Q: What does r2SCAN give for orthorhombic Mg2AgSn2 (space group Cmmm)?
A: The Vzz(Sn) is 2.27 ×10²¹ V/m² and the Sn quadrupolar asymmetry parameter ηQ is 0.18.

Task: estimate the r2SCAN+rVV10 result for orthorhombic BaAlBi2 (space group Cmcm).
Answer: Vzz(Ba) 4.93 ×10²¹ V/m², Ba quadrupolar asymmetry parameter ηQ 0.58, magnitude of the Ba quadrupole coupling constant 28.1 MHz, Ba NQR frequency ν_NQR (highest line) 14.8 MHz, Vzz(Al) -0.99 ×10²¹ V/m² and Al quadrupolar asymmetry parameter ηQ 0.01